Calculated properties

r²SCAN on HSE06 geometries gives Ge on Y's site next to N on O's site in cubic Y2O3 (Ia-3) (charge +3, spin 1/2, on the Y site with 6 O at a mean 2.28 Å, about C1 symmetry, nucleus: Y with 6 O at 2.18 to 2.42 Å, 3.3 Å from the atom with the most spin) a net spin on the atom (in its Voronoi cell) of 0.005 electrons.
HSE06 gives a complex of substitutional F on the O site and substitutional Y on the Hf site in HfZrO4 (Pc, #7) (polar orthorhombic phase, Hf and Zr in alternate (001) planes, charge -1, spin 1/2, on the O site with 1 Hf and 2 Zr at a mean 2.11 Å, about C1 symmetry, nucleus: Hf with 7 O at 2.06 to 2.23 Å, 3.39 Å from the atom with the most spin) (remark: this charge is never the stable one) a net spin on the atom (in its Voronoi cell) of 0.017 electrons, a net s spin on the atom (in its PAW sphere) of 0.001 electrons and a net d spin on the atom (in its PAW sphere) of 0.016 electrons.
DD-PBE0 on HSE06 geometries predicts that a complex of substitutional Cl on the C site and substitutional Ti on the Si site in 4H-SiC (P63mc, #186) (4H polytype, charge -1, spin 1, on the quasi-cubic site of C and the quasi-cubic site of Si, about Cs symmetry, nucleus: Si with 4 C at 1.81 to 1.91 Å, 3.17 Å from the atom with the most spin, mean of 2 alike) has a net spin on the atom (in its Voronoi cell) of 0.014 electrons.
HSE06 gives a complex of substitutional Lu on the Hf site and substitutional S on the O site in baddeleyite-type HfO2 (charge 0, spin 1/2, on the O site with 3 Hf at a mean 2.08 Å, about C1 symmetry, nucleus: Lu with 6 O at 2.14 to 2.31 Å and 1 S at 2.89 Å, part of the defect, 2.89 Å from the atom with the most spin) (remark: this charge is never the stable one) a net spin on the atom (in its Voronoi cell) of 0.021 electrons, a net s spin on the atom (in its PAW sphere) of 0.001 electrons, a net p spin on the atom (in its PAW sphere) of 0.002 electrons, a net d spin on the atom (in its PAW sphere) of 0.010 electrons and a net f spin on the atom (in its PAW sphere) of 0.004 electrons.
HSE06 gives a complex of substitutional Ge on the Ga site and substitutional Mg on the Ga site in monoclinic Ga2O3 (charge +1, spin 1/2, on the Ga site with 4 O at a mean 1.84 Å and the Ga site with 6 O at a mean 2.00 Å, about C1 symmetry, nucleus: Ga with 4 O at 1.82 to 1.91 Å, 3.27 Å from the atom with the most spin) a net spin on the atom (in its Voronoi cell) of -0.004 electrons, a net s spin on the atom (in its PAW sphere) of -0.002 electrons, a net p spin on the atom (in its PAW sphere) of -0.004 electrons and a net d spin on the atom (in its PAW sphere) of 0.002 electrons.
HSE06 predicts that a complex of substitutional Hf on the La site and a vacant O site in hexagonal La2O3 (charge -2, spin 3/2, on the O site with 4 La at a mean 2.39 Å, about C3v symmetry, nucleus: Hf with 3 O at 2.02 Å, part of the defect, 3.41 Å from the atom with the most spin) (remark: the ground state is unsure) has a net spin on the atom (in its Voronoi cell) of 0.232 electrons, a net s spin on the atom (in its PAW sphere) of -0.006 electrons, a net p spin on the atom (in its PAW sphere) of 0.006 electrons and a net d spin on the atom (in its PAW sphere) of 0.111 electrons.
HSE06 gives a complex of Ga at a substitutional site and Te at a substitutional site in diamond cubic Si (charge 0, spin 1/2, about C3v symmetry, nucleus: Si with 4 Si at 2.35 to 2.36 Å, 5.77 Å from the atom with the most spin, mean of 3 alike) (remark: the cell is far too small for this state; sensitive to the k-mesh) a net spin on the atom (in its Voronoi cell) of 0.004 electrons and a net s spin on the atom (in its PAW sphere) of 0.002 electrons.
r²SCAN on HSE06 geometries predicts that N on O's site next to Ta on Zr's site in monoclinic ZrO2 (P21/c) (charge -1, spin 1/2, on the O site with 4 Zr at a mean 2.21 Å, about C1 symmetry, nucleus: Zr with 7 O at 2.05 to 2.29 Å, 3.48 Å from the atom with the most spin) has a net spin on the atom (in its Voronoi cell) of 0.011 electrons.
r²SCAN on HSE06 geometries gives Na at a substitutional site in diamond (C) (charge -1, spin 1, about C2v symmetry, nucleus: C with 4 C at 1.47 to 1.55 Å, 1.47 Å from the atom with the most spin, mean of 6 alike) a net spin on the atom (in its Voronoi cell) of -0.007 electrons.
DD-PBE0 on HSE06 geometries predicts that a complex of substitutional N on the P site and a vacant Ga site in cubic GaP (charge -1, spin 1, about C3v symmetry, nucleus: P with 3 Ga at 2.34 to 2.36 Å, with the most spin, mean of 3 alike) has a net spin on the atom (in its Voronoi cell) of 0.433 electrons.
PBEsol on HSE06 geometries gives a complex of substitutional Y on the Al site and substitutional Y on the Al site in corundum (Al2O3) (charge +2, spin 1, about C1 symmetry, nucleus: Y with 9 O at 2.04 to 2.91 Å, part of the defect, 6.14 Å from the atom with the most spin) a net spin on the atom (in its Voronoi cell) of -0.001 electrons.
r²SCAN on HSE06 geometries gives a complex of a Si-on-Hf antisite and a Si-on-Hf antisite in hafnon (HfSiO4) (charge +1, spin 1/2, about C1 symmetry, nucleus: Si with 4 O at 1.59 to 1.68 Å, part of the defect, 3.97 Å from the atom with the most spin) a net spin on the atom (in its Voronoi cell) of 0.000 electrons.